Computed values

With r²SCAN+rVV10, we obtain for LuRh3 [#221] a formation energy per atom of -0.6 eV per atom. With r2SCAN meta-GGA, we obtain for Ni4P5S3 [R3] a theoretical density of 4.82 g/cm3, an energy above the convex hull of competing phases of 38 meV atom⁻¹, an atomization energy per atom of 4.11 eV per atom and a density of states at the Fermi level of 0.44 per eV per atom.